First-principles data

| crystal | case | method | remark | vertical level above valence band of GaAs (charge 0 to +1) [eV] | relaxation energy after the vertical transition (charge 0 to +1) [eV] | mass-weighted displacement ΔQ between the charge states (+1/0) [amu^½ Å] |
|---|---|---|---|---|---|---|
| interstitial H near the interface of Al2O3 on As-terminated GaAs(001) | 1.0 Å into the GaAs from interface 2, the lower As-terminated (001) face of GaAs against Al2O3, bonded to 1 As at charge +1, bonded to 1 As at charge -1 | HSE06 | one site in one model; one charge is only metastable; this method missed its lab check; includes rebonding | 0.53 | 0.92 | 9.6 |